According to r2SCAN-L, Y3LuAg2O4 (Amm2, orthorhombic) (remark: doubtful: it includes the strain energy of another functional's geometry) has a ΔE_mix vs. I4/mmm Y2AgO2 and I4/mmm Lu2AgO2 of 1.285 meV per atom.